Calculated properties

cubic mercuric telluride (F-43m), +1.5% biaxial strain parallel to (110), zero out-of-plane strain / PBEsol+SOC / strain energy per atom: 4.257 meV per atom / direction-averaged in-plane stress σip (positive for tension): 1.345 GPa
GeSi5N8 (F-43m), +0.8% uniaxial strain along [111] / r2SCAN+D3(BJ)-ATM / strain energy per atom: 1.252 meV per atom / longitudinal stress in uniaxial tension (+) or compression (−): 5.918 GPa